Calculated properties

Ge dangling bond (backed by two Ge and one Si) with added H near the interface of SiO2 on relaxed Si0.25Ge0.75(001), 0.5 Å from interface 2 on the Si0.25Ge0.75 side by hybrid DFT (HSE06) (remark: one site in one model; a lower structure may be missing; this method missed its lab check) => binding energy (positive if bound) relative to interstitial H 8.6 Å into the Si0.25Ge0.75 (Fermi level at the VBM of Si0.25Ge0.75) 2.06 eV, binding energy (positive if bound) relative to interstitial H 8.6 Å into the Si0.25Ge0.75 (Fermi level at mid-gap of Si0.25Ge0.75) 2.26 eV, binding energy (positive if bound) relative to interstitial H 8.6 Å into the Si0.25Ge0.75 (Fermi level at the CBM of Si0.25Ge0.75) 1.43 eV